compound & case & theory & remark & ΔE of ligand uptake [eV] \\
\hline
fluorinated (-111)-oriented slab of monoclinic HfO2 with 18.3 × 10¹⁴ fluorine atoms per cm² & reaction Hf(acnac)* + F* + Hacnac(g) → Hf(acnac)2* + HF(g) (acnac = 4-iminopent-2-en-2-olate) at a top Hf atom (originally bonded to 6 F; already out on the surface, 6.3 Å from its lattice site), rebuilt surface structure, A_cell = 1.31 nm² & HSE06-D3(BJ)//r2SCAN+rVV10 & not checked against measurements; the surface has many rebuilt forms, and lower ones may exist; the surface is metastable, as it has a lower form & -0.96 \\
fluorinated bixbyite Y2O3(111), with 3.1 F per nm² & reaction Y* + F* + CH3OH(g) → Y(OCH3)* + HF(g) at a top Y atom (originally bonded to 3 O and 3 F), 1.94 nm² cell & RPBE//r2SCAN+rVV10 & not checked against measurements & 0.74 \\
clean (100) surface of NiO & reaction NiCl2* + CO(g) → NiCl2(CO)* at a top Ni atom (originally bonded to 5 O), 1.38 nm^2 surface supercell & rev-vdW-DF2//r2SCAN+rVV10 & not checked against measurements; a state may be metastable & -1.47 \\
fivefold-coordinated site on GaF3(01-12) & reaction Ga(OH)* + F* + H2O(g) → Ga(OH)2* + HF(g) at a top Ga atom (originally bonded to 5 F), 2.01 nm^2 surface supercell & r2SCAN+rVV10 & not checked against measurements & -0.02 \\
(111) facet of CdF2 & reaction Cd(OCH3)* + F* + Si(CH3)3(OCH3)(g) → Cd(OCH3)2* + SiF(CH3)3(g) at a top Cd atom (originally bonded to 7 F), 1.50 nm^2 surface supercell & HSE06-D3(BJ)//r2SCAN+rVV10 & not checked against measurements; a state may be metastable & -0.24 \\
β-ZrF4(100) & reaction Zr(tfac)2* + F* + Htfac(g) → Zr(tfac)3* + HF(g) (tfac = trifluoroacetylacetonate) at a top Zr atom (originally bonded to 6 F), 1.54 nm² cell & rev-vdW-DF2//r2SCAN+rVV10 & not checked against measurements; a state may be metastable; crowded by its periodic images & 0.45 \\
α-PdCl2(110) & reaction Pd(CH3CN)* + CH3CN(g) → Pd(CH3CN)2* at a top Pd atom (originally bonded to 4 Cl), 1.55 nm² cell & rev-vdW-DF2//r2SCAN+rVV10 & not checked against measurements; a state may be metastable & -0.61 \\
clean (100) surface of CoO & reaction Co(hfac)* + Hhfac(g) → Co(hfac)2* + H* (on O) at a top Co atom (originally bonded to 5 O), 1.42 nm^2 surface supercell & HSE06-D3(BJ)//r2SCAN+rVV10 & not checked against measurements; crowded by its periodic images & -1.39 \\
δ-ZnCl2(100) & reaction Zn(Me2amd)* + Cl* + H(Me2amd)(g) → Zn(Me2amd)2* + HCl(g) (Me2amd = N,N'-dimethylacetamidinate) at a top Zn atom (originally bonded to 4 Cl), 1.82 nm² cell & ωB97M-V//r2SCAN+rVV10 & not checked against measurements; a state may be metastable & 0.78 \\
bare bixbyite Sc2O3(111) & reaction Sc(OCH3)* + CH3OH(g) → Sc(OCH3)2* + H* (on O) at a top Sc atom (originally bonded to 5 O), 1.67 nm² cell & ωB97M-V//r2SCAN+rVV10 & not checked against measurements; a state may be metastable & -1.46 \\
(10-14) facet of MnCl2 & reaction Mn(NH2)* + Cl* + NH3(g) → Mn(NH2)2* + HCl(g) at a top Mn atom (originally bonded to 5 Cl), 1.58 nm^2 surface supercell & rev-vdW-DF2//r2SCAN+rVV10 & not checked against measurements & 0.96 \\
fluorinated α-Al2O3 (0001) surface with an F coverage of 10.2 nm⁻² & reaction Al* + F* + Si(CH3)3(OCH3)(g) → Al(OCH3)* + SiF(CH3)3(g) at a top Al atom (originally bonded to 3 F and 3 O), rebuilt surface structure, A_cell = 1.37 nm² & HSE06-D3(BJ)//r2SCAN+rVV10 & not checked against measurements; the surface has many rebuilt forms, and lower ones may exist & -1.09 \\
SrF2(111) & reaction Sr* + NH3(g) → Sr(NH3)* at a top Sr atom (originally bonded to 7 F), 1.29 nm² cell & r2SCAN+rVV10 & not checked against measurements & -0.55 \\
fluorinated β-Ga2O3(010), with 11.6 F per nm² & reaction Ga* + en(g) → Ga(en)* (en = ethylenediamine) at a top Ga atom (originally bonded to 3 F and 2 O), 1.37 nm² cell & r2SCAN+rVV10 & not checked against measurements; the surface is metastable, as it has a lower form & -3.42 \\
(10-10) facet of LaCl3 & reaction La(Me2amd)* + Cl* + H(Me2amd)(g) → La(Me2amd)2* + HCl(g) (Me2amd = N,N'-dimethylacetamidinate) at a top La atom (originally bonded to 8 Cl), 1.96 nm^2 surface supercell & r2SCAN+rVV10 & not checked against measurements & 0.53 \\
YF3(010) + 1 YF3 unit & reaction YCl* + F* + SiCl4(g) → YCl2* + SiFCl3(g) at the added Y atom (originally bonded to 6 F), 1.66 nm^2 surface supercell & HSE06-D3(BJ)//r2SCAN+rVV10 & not checked against measurements & -0.23 \\
NiCl2(10-14) + 1 NiCl2 unit & reaction Ni* + TMEDA(g) → Ni(TMEDA)* (TMEDA = tetramethylethylenediamine) at the added Ni atom (originally bonded to 4 Cl), 1.44 nm^2 surface supercell & r2SCAN+rVV10 & not checked against measurements & -2.97 \\
anatase TiO2(101) without adsorbates & reaction Ti* + Hacnac(g) → Ti(acnac)* + H* (on O) (acnac = 4-iminopent-2-en-2-olate) at a top Ti atom (originally bonded to 5 O), 1.55 nm^2 surface supercell & ωB97M-V//r2SCAN+rVV10 & not checked against measurements; a state may be metastable & -1.52 \\
ZrF4 (β polymorph), (100) surface & reaction Zr* + NMe3(g) → Zr(NMe3)* at a top Zr atom (originally bonded to 6 F), 1.54 nm^2 surface supercell & ωB97M-V//r2SCAN+rVV10 & not checked against measurements & -1.78 \\
alpha-AlF3(11-20) & reaction Al(NMe2)2* + F* + HNMe2(g) → Al(NMe2)3* + HF(g) at a top Al atom (originally bonded to 5 F), 1.39 nm^2 surface supercell & RPBE//r2SCAN+rVV10 & not checked against measurements; a state may be metastable & 2.42 \\
GaN(0001) with 75 % F coverage relative to top-layer Ga & reaction Ga* + F* + HNMe2(g) → Ga(NMe2)* + HF(g) at a top Ga atom (originally bonded to 3 N and 3 F), 1.40 nm^2 surface supercell & r2SCAN+rVV10 & not checked against measurements; the polar slab has an unscreened field & -0.07 \\
clean (0001)-oriented surface of La2O3 in the hexagonal phase & reaction LaCl3(NH3)* + NH3(g) → LaCl3(NH3)2* at a top La atom (originally bonded to 6 O), 1.20 nm^2 surface supercell & ωB97M-V//r2SCAN+rVV10 & not checked against measurements; a state may be metastable & -0.50 \\
(100) facet of LiF & reaction Li* + F* + iPrOH(g) → Li(OiPr)* + HF(g) at a top Li atom (originally bonded to 5 F), 1.18 nm^2 surface supercell & r2SCAN+rVV10 & not checked against measurements & 1.01 \\
(001) facet of SnF4 & reaction Sn(CF3COO)2* + F* + CF3COOH(g) → Sn(CF3COO)3* + HF(g) at a top Sn atom (originally bonded to 6 F), 1.65 nm^2 surface supercell & ωB97M-V//r2SCAN+rVV10 & not checked against measurements; a state may be metastable & 0.16 \\
fluorinated bixbyite In2O3(111), with 3.4 F per nm² & reaction In* + F* + Hdmae(g) → In(dmae)* + HF(g) (dmae = 2-dimethylaminoethoxide) at a top In atom (originally bonded to 3 O and 3 F), 1.78 nm² cell & ωB97M-V//r2SCAN+rVV10 & not checked against measurements & -0.79 \\
β-PbF2(111) & reaction Pb* + F* + SiCl4(g) → PbCl* + SiFCl3(g) at a top Pb atom (originally bonded to 7 F), 1.35 nm² cell & r2SCAN+rVV10 & not checked against measurements; may include a rearrangement of the surface & -0.98 \\
fluorinated rutile SnO2(110), with 9.3 F per nm² & reaction Sn(HCOO)3* + F* + HCOOH(g) → Sn(HCOO)4* + HF(g) at a top Sn atom (originally bonded to 5 O and 1 F), 1.29 nm² cell & r2SCAN+rVV10 & not checked against measurements; a state may be metastable; sensitive to the slab's thickness & 1.53 \\
AgCl(100) & reaction Ag* + PMe3(g) → Ag(PMe3)* at a top Ag atom (originally bonded to 4 Cl), 1.81 nm² cell & ωB97M-V//r2SCAN+rVV10 & not checked against measurements; the whole slab distorted, so it may not be the real surface & -1.32 \\
(101) facet of ZnF2 & reaction Zn* + F* + SiCl4(g) → ZnCl* + SiFCl3(g) at a top Zn atom (originally bonded to 5 F), 1.32 nm^2 surface supercell & r2SCAN+rVV10 & not checked against measurements & -0.95 \\
fivefold-coordinated site on ScF3(100) & reaction Sc(PEt3)* + PEt3(g) → Sc(PEt3)2* at a top Sc atom (originally bonded to 5 F), 1.62 nm^2 surface supercell & rev-vdW-DF2//r2SCAN+rVV10 & not checked against measurements; a state may be metastable; includes a rearrangement of the surface & 0.73 \\
CoCl2(10-14) + 1 CoCl2 unit & reaction Co* + PEt3(g) → Co(PEt3)* at the added Co atom (originally bonded to 4 Cl), 1.49 nm^2 surface supercell & r2SCAN+rVV10 & not checked against measurements & -2.42 \\
(111) facet of CaF2 & reaction Ca(NMe2)* + F* + Ga(NMe2)3(g) → Ca(NMe2)2* + GaF(NMe2)2(g) at a top Ca atom (originally bonded to 7 F), 1.52 nm^2 surface supercell & rev-vdW-DF2//r2SCAN+rVV10 & not checked against measurements; a state may be metastable & 1.48 \\